[vdW-DF3-opt2] NbO2 (niobium(IV) oxide) (Fm-3m, No. 225): theoretical band gap = 0.00 eV; vs observed: NbO2 (I41/a): band gap 0.88 eV
[r2SCAN] Pb2Se3 (C2/c, No. 15) (remark: doubtful: it relaxed to a cell whose proportions differ from the given one's by over 8%): theoretical band gap = 0.57 eV
[HSE03] Cu2Pd3W (P4/mmm, No. 123), -1% (001) biaxial strain: theoretical band gap = 0.00 eV
[HSE06] Mg2S4Sn (I-42m, No. 121), +1.2% (100) biaxial strain: theoretical band gap = 3.67 eV; vs observed: unstrained Mg2S4Sn (orthorhombic, Pnma): band gap 2.05 eV (approximate)